DFT results

S solute at the Cu(111)∥BLG coincidence-lattice interface, most stable site, one solute atom per 0.66 nm², matched at 12:13 surface cells, rotated by 16.1°, graphene strained by -1.5% and -1.5%; r2SCAN+rVV10 (remark: an idealized interface, with no sites tried inside the graphene); shortest S–Cu interatomic distance involving the solute: 2.51 Å; shortest S–C interatomic distance involving the solute: 3.20 Å; QTAIM charge of the S solute: -0.77 e; Voronoi cell volume of the S solute: 14.8 Å³
S at the Σ27 (115) symmetric tilt grain boundary (tilt axis [1-10]) in fcc Cu, preferred segregation site, areal solute density 1/1.00 nm⁻²; r2SCAN; shortest S–Cu interatomic distance involving the solute: 2.47 Å; QTAIM charge of the S solute: -0.75 e; Voronoi cell volume of the S solute: 11.8 Å³